Computed values

MnCuNaSe2 in P2_1/m; PBE; computed band-gap energy: 0.64 eV